DFT results

| compound | system | functional | remark | activation barrier relative to the adsorbed reactant [eV] | reverse activation barrier from the separately adsorbed products [eV] |
|---|---|---|---|---|---|
| the reaction HCOOH* → COOH* + H* on Ru(0001) precovered with 1.9 chd per nm² | 1.59 nm² cell, chd: 1,3-cyclohexadiene | rev-vdW-DF2 | this method missed its lab check on clean surfaces' barriers | 0.26 | 1.01 |